* BiSnAu2 [Pmmn]: HSE06 hybrid DFT (remark: doubtful: it includes the strain energy of another functional's geometry) E_f -0.08 eV per atom
* chalcopyrite silver indium telluride, bismuth at the indium position (Bi(In)), 1/10 substitution: PET-OMat-S (machine-learned potential) substitution energy E_sub 0.98 eV
* SnPd6La2(10-11) surface [P-3m1], 3.9 Å thick: HSE06 hybrid DFT (remark: doubtful: it includes the strain energy of another functional's geometry) surface energy per unit area 1.05 J m⁻²
* Sn2In6AgAu7 [Pmm2], neutral silver-on-tin antisite defect (Ag(Sn)) (next to 2 Ag and 5 Au), 32-atom simulation cell: HSE06 hybrid DFT density of states within about 0.4 eV of the Fermi energy 0.273 states/eV per atom
* AlSc2YN4 [R-3m], neutral aluminum-on-scandium antisite defect (Al(Sc)), 32-atom simulation cell: r2SCAN meta-GGA average outward displacement of the defect's nearest neighbors -0.076 Å, largest displacement magnitude among host-lattice atoms 0.106 Å
* L12 Pt3Ti [Pm-3m], cadmium at the titanium position (Cd(Ti)), 1/8 substitution: DFT-LDA (remark: doubtful: it includes the strain energy of another functional's geometry) substitution energy E_sub 1.62 eV
* SrZn2 [P6/mmm], (11-20) surface, 11.1 Å film: DFT (PBEsol) density of states within about 0.2 eV of the Fermi energy 0.735 states/eV per atom
* InAg2Mg2 [P4/mbm]: HSE06 hybrid DFT (remark: doubtful) density of states within about 0.4 eV of the Fermi energy 0.229 states/eV per atom